First-principles data

According to PBE0-D3(BJ), the gas-phase reaction ZnI2 + H2S → ZnI(SH) + HI (remark: not checked against measurements; the saddle lies below the separated products; the barrier from the reactants' complex may be much higher) has a ΔH^‡ at 298 K for one step, referenced to isolated reactants of 39.7 kJ mol⁻¹ and a ΔS^‡ of the elementary step at 298 K and 1 bar, vs. separated reactants of -121 J/(mol K).

According to PBE0-D3(BJ)//ωB97M-V, the gas-phase reaction WO(OtBu)4 → WO(OH)(OtBu)3 + Me2C=CH2 (remark: not checked against measurements) has a ΔH‡_298K for a single step of 185.2 kJ mol⁻¹.

At the ωB97M(2)//PBE0-D3(BJ) level, the gas-phase reaction TiCl4 + H2S → TiCl3(SH) + HCl (remark: not checked against measurements; the barrier from the reactants' complex may be much higher) shows a ΔH^‡ at 298 K for one step, referenced to isolated reactants of 90.5 kJ mol⁻¹.

According to ωB97M-V, the gas-phase reaction In(iPr-fmd)3 + H2O → In(OH)(iPr-fmd)2 + HiPr-fmd (iPr-fmd: N,N'-diisopropylformamidinato) (remark: not checked against measurements; the saddle lies below the separated products; the reactants first form a complex; the barrier from the reactants' complex may be much higher) has a ΔH^‡ at 298 K for one step, referenced to isolated reactants of -35.3 kJ mol⁻¹, an activation Gibbs energy ΔG‡ at 298 K and 1 bar for a single step, with separated reactants as the zero of energy of 8 kJ mol⁻¹, an activation Gibbs energy ΔG‡ at 500 K and 1 bar for a single step, with separated reactants as the zero of energy of 37 kJ mol⁻¹, an activation Gibbs energy ΔG‡ at 700 K and 1 bar for a single step, with separated reactants as the zero of energy of 65 kJ mol⁻¹ and a ΔS^‡ of the elementary step at 298 K and 1 bar, vs. separated reactants of -144 J/(mol K).

According to ωB97M(2)//PBE0-D3(BJ), the gas-phase reaction Ge(iPr-amd)2 + H2O → Ge(OH)(iPr-amd) + HiPr-amd (iPr-amd: N,N'-diisopropylacetamidinato) (remark: not checked against measurements; the reactants first form a complex; the barrier from the reactants' complex may be much higher) has a ΔH^‡ at 298 K for one step, referenced to isolated reactants of 0.4 kJ mol⁻¹.

At the PBE0-D3(BJ)//ωB97X-D3(BJ) level, the MoO2Cl + HCl abstraction channel of the gas-phase H + MoO2Cl2 reaction (remark: the same calculation in ωB97M-V missed its lab check on activation energies; a lower saddle may exist) shows an enthalpy of the doublet transition state relative to the separated reactants at 298 K of 5.3 kJ mol⁻¹.

According to r2SCAN-D4//ωB97X-D3(BJ), the gas-phase reaction Al(CH3CH(CH3)O)(CH3)2 + Si(OH)(OSiH3)3 → Al(CH3CH(CH3)O)(CH3)(OH) + Si(CH3)(OSiH3)3 (second reactant: a molecular model of a lone silanol; surface modeled: silica) (remark: not checked against measurements) has an enthalpy of the singlet transition state relative to the separated reactants at 298 K of 14.5 kJ mol⁻¹.

At the r2SCAN-D4//ωB97X-D3(BJ) level, the gas-phase oxidative addition Pt(CH3)2 + CH3CH2I → Pt(C2H5)(CH3)2I (remark: the same calculation in ωB97M-V missed its lab check on activation energies; backside and radical paths weren't searched) shows an enthalpy of the singlet transition state relative to the separated reactants at 298 K of -39.7 kJ mol⁻¹.

At the r2SCAN-D4//ωB97X-D3(BJ) level, the gas-phase protolysis MoF6 + CH3OH → Mo(CH3O)F5 + HF (remark: the same calculation in ωB97M-V missed its lab check on activation energies) shows an enthalpy of the singlet transition state relative to the separated reactants at 298 K of 27.2 kJ mol⁻¹.

At the PW6B95-D3(BJ)//ωB97X-D3(BJ) level, the homogeneous gas reaction SiH2Cl2 + SiCl2 → SiH2ClSiCl3 (bond insertion) (remark: the same calculation in ωB97M-V missed its lab check on activation energies) shows an enthalpy of the singlet transition state relative to the separated reactants at 298 K of 30.5 kJ mol⁻¹.

According to optB88-vdW//PBE0-D3(BJ), the gas-phase reaction Al(CH3CH(CH3)O)(N(CH3)2)2 → Al(CH3CH(CH2)O)(N(CH3)2) + HN(CH3)2 (remark: the same calculation in ωB97M-V missed its lab check on main-group barriers; the saddle lies below the separated products) has an activation enthalpy ΔH‡ at 298 K, one step of 149.1 kJ mol⁻¹.

According to ωB97M(2)//PBE0-D3(BJ), the gas-phase reaction TaCl4(NEt2) → TaHCl4 + EtN=CHMe (remark: not checked against measurements; the saddle lies below the separated products) has a ΔH‡_298K for a single step of 176.2 kJ mol⁻¹.

According to CCSD(T)//PBE0-D3(BJ), the gas-phase reaction Zr(nPr)(OMe)3 → ZrH(OMe)3 + propene (remark: not checked against measurements) has a ΔH‡_298K for a single step of 129.2 kJ mol⁻¹.

According to PBE0-D3(BJ), the gas-phase reaction Ni(dmamp)2 + H2O → Ni(OH)(dmamp) + Hdmamp (dmamp: 1-dimethylamino-2-methyl-2-propoxo) (remark: not checked against measurements; the saddle lies below the separated products; a ground state's spin is unsure; the products need a change of spin; the barrier from the reactants' complex may be much higher) has a ΔH^‡ at 298 K for one step, referenced to isolated reactants of 23.7 kJ mol⁻¹ and a ΔS^‡ of the elementary step at 298 K and 1 bar, vs. separated reactants of -148 J/(mol K).

At the ωB97M-V//PBE0-D3(BJ) level, the gas-phase reaction RuCp(allyl)(CO) + NH3 → Ru(allyl)(NH2)(CO) + CpH (remark: not checked against measurements; the saddle lies below the separated products; the barrier from the reactants' complex may be much higher) shows a ΔH^‡ at 298 K for one step, referenced to isolated reactants of 196.3 kJ mol⁻¹, an activation Gibbs energy ΔG‡ at 298 K and 1 bar for a single step, with separated reactants as the zero of energy of 242 kJ mol⁻¹, an activation Gibbs energy ΔG‡ at 500 K and 1 bar for a single step, with separated reactants as the zero of energy of 273 kJ mol⁻¹ and an activation Gibbs energy ΔG‡ at 700 K and 1 bar for a single step, with separated reactants as the zero of energy of 303 kJ mol⁻¹.

According to ωB97M-V//ωB97X-D3(BJ), the gas-phase ligand-exchange reaction ZrCl4 + SiH2Cl2 → ZrHCl3 + SiHCl3 (remark: not checked against measurements; the saddle lies below the separated products; a lower saddle may exist) has an enthalpy of the singlet transition state relative to the separated reactants at 298 K of 95.8 kJ mol⁻¹.

According to PBE0-D3(BJ)//ωB97X-D3(BJ), the gas-phase reaction HfI4 + SiF(OH)(OSiH3)2 → Hf(OSiF(OSiH3)2)I3 + HI (second reactant: a molecular model of a silanol beside a fluoride; surface modeled: silica) (remark: not checked against measurements; another of the model's groups binds in the highest saddle, which may lie too low) has an enthalpy of the singlet transition state relative to the separated reactants at 298 K of -6.0 kJ mol⁻¹.

At the CCSD(T)//PBE0-D3(BJ) level, the gas-phase reaction Si(NHiPr)(NMe2)3 → Si(NH2)(NMe2)3 + propene (remark: not checked against measurements) shows a ΔH‡_298K for a single step of 292.6 kJ mol⁻¹.

According to PBE0-D3(BJ), the gas-phase reaction SiHCl3 + NH3 → SiCl3(NH2) + H2 (remark: not checked against measurements; the barrier from the reactants' complex may be much higher) has a ΔH^‡ at 298 K for one step, referenced to isolated reactants of 138.6 kJ mol⁻¹ and a ΔS^‡ of the elementary step at 298 K and 1 bar, vs. separated reactants of -143 J/(mol K).

According to PW6B95-D3(BJ)//ωB97X-D3(BJ), the gas-phase reaction Si(CH3)3(N(CH3)2) + cyclo[NHSiH2NHSiH2] → Si(CH3)3(NHSiH2NHSiH2N(CH3)2) (second reactant: a molecular model of a silazane ring of two Si; surface modeled: silicon nitride) (remark: not checked against measurements; a structure keeps a stray imaginary mode) has an enthalpy of the singlet transition state relative to the separated reactants at 298 K of 40.0 kJ mol⁻¹.

According to PBE0-D3(BJ), the gas-phase reaction BMe2(O2CH) → BHMe2 + CO2 (remark: not checked against measurements) has a ΔH‡_298K for a single step of 133.4 kJ mol⁻¹ and a ΔS‡ (298 K, 1 bar), one step of 13 J/(mol K).

According to PBE0-D3(BJ)//ωB97X-D3(BJ), the gas-phase ligand-exchange reaction AlF3 + SiCl4 → AlClF2 + SiCl3F (remark: not checked against measurements) has an enthalpy of the singlet transition state relative to the separated reactants at 298 K of 4.1 kJ mol⁻¹.

According to ωB97M-V//PBE0-D3(BJ) in PySCF, the gas-phase reaction AlMe2(vinyl) → AlHMe2 + C2H2 (remark: not checked against measurements) has a ΔH‡_298K for a single step of 191.5 kJ mol⁻¹.

At the PBE0-D3(BJ) level, the gas-phase reaction BiH2(NiPr2) → BiH3 + iPrN=CMe2 (remark: not checked against measurements) shows a ΔH‡_298K for a single step of 222.7 kJ mol⁻¹ and a ΔS‡ (298 K, 1 bar), one step of 0 J/(mol K).

At the CCSD(T)//PBE0-D3(BJ) level, the gas-phase reaction TeF2 + NH3 → TeF(NH2) + HF (remark: not checked against measurements; the barrier from the reactants' complex may be much higher) shows a ΔH^‡ at 298 K for one step, referenced to isolated reactants of 63.1 kJ mol⁻¹.

At the ωB97M(2)//PBE0-D3(BJ) level, the gas-phase reaction Sb(NEtMe)3 + NH3 → Sb(NH2)(NEtMe)2 + HNEtMe (remark: not checked against measurements; the barrier from the reactants' complex may be much higher) shows a ΔH^‡ at 298 K for one step, referenced to isolated reactants of 79.4 kJ mol⁻¹.

According to ωB97M-V//ωB97X-D3(BJ), the gas-phase reaction between NbBr5 and CH3 yielding NbBr4 and CH3Br by abstraction (remark: this method missed its lab check on activation energies) has an enthalpy of the doublet transition state relative to the separated reactants at 298 K of 9.9 kJ mol⁻¹.

According to r2SCAN-D4//ωB97X-D3(BJ), the gas-phase reaction HfCl4 + Si(OSiH3)3 → HfCl3 + SiCl(OSiH3)3 (second reactant: a molecular model of an E′ centre, which is a threefold Si with an unpaired electron; surface modeled: silica) (remark: not checked against measurements; the saddle lies below the separated products; another of the model's groups binds in the highest saddle, which may lie too low; strong spin-orbit coupling is left out) has an enthalpy of the doublet transition state relative to the separated reactants at 298 K of -20.3 kJ mol⁻¹.

At the CCSD(T)//ωB97M-V level, the gas-phase reaction Se(OiPr)2 + NH3 → Se(NH2)(OiPr) + iPrOH (remark: not checked against measurements; the barrier from the reactants' complex may be much higher) shows a ΔH^‡ at 298 K for one step, referenced to isolated reactants of 142.5 kJ mol⁻¹.

At the r2SCAN-D4//ωB97X-D3(BJ) level, the homogeneous gas reaction SiCl(CH3)3 + SiH2 → CH3SiH2SiCl(CH3)CH3 (bond insertion) (remark: the same calculation in ωB97M-V missed its lab check on activation energies) shows an enthalpy of the singlet transition state relative to the separated reactants at 298 K of 2.6 kJ mol⁻¹.

According to ωB97M-V//ωB97X-D3(BJ), the gas-phase reaction Si(CH3)3(NHSi(CH3)3) + SiCl(OSiH3)3 → SiCl(CH3)3 + Si(CH3)3(NHSi(OSiH3)3) (second reactant: a molecular model of a chloride; surface modeled: silica) (remark: not checked against measurements; part of the path wasn't followed, so the barrier may be higher) has an enthalpy of the singlet transition state relative to the separated reactants at 298 K of 70.2 kJ mol⁻¹.

According to PBE0-D3(BJ)//ωB97X-D3(BJ), the gas-phase reaction between MoO2F2 and SiH3 yielding MoO2F and SiH3F by abstraction (remark: the same calculation in ωB97M-V missed its lab check on activation energies; a far lower saddle may exist) has an enthalpy of the doublet transition state relative to the separated reactants at 298 K of -13.2 kJ mol⁻¹.